[DFT (PBEsol)] AlB3P4 (P-43m, cubic): incompressibility = 136 GPa